Calculated properties

Br2·H2O (space group Cmcm); r2SCAN+rVV10; V/N: 17.7 Å³/atom